First-principles data

rev-vdW-DF2 run on reaction CH2CH* + O* → C2H2* + OH* on the Mo(110) surface (remark: this method missed its lab check; a lower path, on which other bonds change too, may exist) finished: activation barrier with respect to the separately adsorbed reactants = 1.31 eV
rev-vdW-DF2 run on reaction CCHCHCHO* + O* → CCHCHCO* + OH* on the Ru(10-11) surface (remark: this method missed its lab check) finished: activation barrier with respect to the separately adsorbed reactants = 1.46 eV